crystal & space group & case & functional & remark & b(⁹¹Zr) (axial hf coupling, A∥ = a + 2b) [MHz] \\
\hline
ordered Hf$_{0.5}$Zr$_{0.5}$O$_2$ & Pc & complex formed by W at the Hf position and a missing O atom, polar orthorhombic phase, Hf and Zr in alternate (001) planes, charge +3, spin 1/2, on the O site with 2 Hf and 2 Zr at a mean 2.19 Å, about C1 symmetry, nucleus: Zr with 7 O at 2.03 to 2.32 Å, 3.4 Å from the atom with the most spin & DD-PBE0 on HSE06 geometries & hardly checked against measurements for such a metal; the isotropic part lacks core polarization & -1.50 \\
monoclinic ZrO$_2$ & P2$_1$/c & complex formed by Ti at the Zr position and a missing O atom, charge +1, spin 1/2, on the O site with 3 Zr at a mean 2.09 Å, about C1 symmetry, nucleus: Zr with 7 O at 2.07 to 2.31 Å, 3.34 Å from the atom with the most spin & r2SCAN on HSE06 geometries & hardly checked against measurements for such a metal; the isotropic part lacks core polarization; in a test radical the isotropic part was over 25% off the all-electron value & -0.41 \\